DFT results

According to DFT (r2SCAN), an O atom (bonded to 1 In and 2 Ga; 3.26 Å from the defect) at an O vacancy (charge +2; the missing O was bonded to 2 Ga and 2 Zn; nearest metals Zn at 1.8 Å, Zn at 2.5 Å, Ga at 2.5 Å, Ga at 2.6 Å and Zn at 3.5 Å) in amorphous InGaZnO4 of low density (5.24 g/cm³) (remark: such values missed their lab check; a learned potential made the glass; includes a lasting rearrangement of the glass) has a NQCC C_Q for ¹⁷O of 5.49 MHz and an EFG asymmetry parameter η of 0.17.